DFT results

monoclinic AuKCsSb [P2$_1$/m, No. 11] by rev-vdW-DF2 => electron effective mass 0.37 m_0
Fr2RbBiH3F3 [Fmm2] by HSE12 => electron effective mass 0.86 m_0
trigonal RhLiS$_2$ [P$\bar{3}$m1, No. 164] by DFT-LDA => electron effective mass 0.59 m_0
tetragonal Bi$_2$Cu$_2$O$_2$SSe [P4mm, No. 99] by HSE06+D3(BJ) => electron effective mass 0.31 m_0
K2CaH3F [Immm] by mBJ => electron effective mass 1.16 m_0
SrCaW2O8 [I-4] by r2SCAN+D3(BJ) (remark: doubtful) => electron effective mass 3.44 m_0
rhombohedral B$_5$P$_3$AsSb [R3m, No. 160] by r2SCAN+D4+SOC (remark: doubtful: the gap is so narrow that the bands may be inverted) => electron effective mass 0.32 m_0
rhombohedral Au$_3$Rb$_2$CsAs$_2$ [R$\bar{3}$m, No. 166] by MS0 (remark: doubtful) => electron effective mass 0.36 m_0
monoclinic AuCaO$_2$ [C2/m, No. 12] by DFT (PBEsol) => electron effective mass 0.35 m_0
rhombohedral As$_2$S$_2$Se [R$\bar{3}$m, No. 166] by r2SCAN+rVV10+SOC => electron effective mass 0.21 m_0
tetragonal ordered Cs$_{0.5}$K$_{0.5}$NaSe [P4mm, No. 99] by DFT (PBEsol) => electron effective mass 0.24 m_0
monoclinic ordered K$_{0.5}$Na$_{0.5}$TlCl$_2$ [P2/m, No. 10] by DFT (PBEsol) => electron effective mass 0.71 m_0
tetragonal ordered Ta$_{0.5}$Nb$_{0.5}$CoSi$_{0.5}$Ge$_{0.5}$ [I$\bar{4}$, No. 82] by WC => electron effective mass 0.25 m_0
Ca3S2Se [Immm] by HSE06 hybrid DFT (remark: doubtful) => electron effective mass 0.39 m_0
tetragonal Ba$_3$STe$_2$ [I4/mmm, No. 139] by PBEsol+D3 (remark: doubtful) => electron effective mass 0.38 m_0
orthorhombic HgLi$_2$SiS$_2$Se$_2$ [Fmm2, No. 42] by r2SCAN meta-GGA => electron effective mass 0.22 m_0
orthorhombic PbRb$_2$Sb$_2$ [Ibam, No. 72] by HISS => electron effective mass 1.28 m_0
orthorhombic ordered Ba$_{0.5}$Sr$_{0.5}$ZrO$_3$ [Imm2, No. 44] by r2SCAN meta-GGA => electron effective mass 0.67 m_0
trigonal Ga$_2$AlLi$_3$O$_6$ [P$\bar{3}$1m, No. 162] by r2SCAN meta-GGA => electron effective mass 0.48 m_0
KSnP [R3m] by r2SCAN meta-GGA => electron effective mass 0.33 m_0
VPb2Br6 [C2/m] by r2SCAN+rVV10 (remark: doubtful) => electron effective mass 0.74 m_0
rhombohedral CdB$_2$GeO$_6$ [R$\bar{3}$, No. 148] by r2SCAN meta-GGA => electron effective mass 0.48 m_0
tetragonal ordered Cs$_{0.5}$Rb$_{0.5}$I [P4/mmm, No. 123] by DFT-LDA => electron effective mass 0.25 m_0
trigonal WPbBaO$_6$ [P312, No. 149] by DFT-LDA => electron effective mass 0.44 m_0
monoclinic ordered Mg$_{0.5}$Cd$_{0.5}$Se$_{0.75}$Te$_{0.25}$ [Cm, No. 8] by r2SCAN meta-GGA => electron effective mass 0.31 m_0
rhombohedral YCdAsSe [R3m, No. 160] by DFT-LDA => electron effective mass 0.16 m_0
Ga4Se3S [P63mc] by rev-vdW-DF2 => electron effective mass 0.14 m_0
triclinic Ge$_2$AsPSe$_2$ [P$\bar{1}$, No. 2] by r2SCAN meta-GGA (remark: doubtful) => electron effective mass 0.58 m_0
AlPOS3 [P1] by r2SCAN meta-GGA (remark: doubtful) => electron effective mass 0.88 m_0
trigonal Sn$_2$ZrS$_2$Se$_4$ [P3m1, No. 156] by SCAN+rVV10 => electron effective mass 0.47 m_0
rhombohedral HfBaF$_6$ [R$\bar{3}$m, No. 166] by LDA (VWN) => electron effective mass 0.70 m_0
Sr3Bi2Se6 [R-3m] by TASK => electron effective mass 0.40 m_0